Calculated properties

the reaction Ru(C6H6)(chd)* → Ru(C6H6)* + chd* on Ru(10-15), chd: 1,3-cyclohexadiene | r2SCAN+rVV10//rev-vdW-DF2 (remark: this method puts whole depositions too far uphill) | ΔEr (each adsorbed species calculated separately) -2.17 eV
dissociation of adsorbed MoOI3 into adsorbed MoI3 and O on Mo(110) | optB88-vdW//rev-vdW-DF2 (remark: this method puts whole depositions too far uphill; a bond is so stretched that an adsorbate may be little more than its pieces) | ΔEr (each adsorbed species calculated separately) -0.42 eV